{"formula": "V-W compound VW", "sg": "Cmmm, No. 65", "case": "(111) surface", "xc": "r2SCAN", "work function [eV]": 4.38}